Computed values

Within sX-LDA, Mg2Pd2Pt4B in I4/mmm (remark: doubtful: it includes the strain energy of another functional's geometry) is found to have an energy relative to the composition-weighted average of Mg$_{2}$Pt$_{6}$B and Mg$_{2}$Pd$_{6}$B in their Fm$\bar{3}$m forms of -19.03 meV per atom.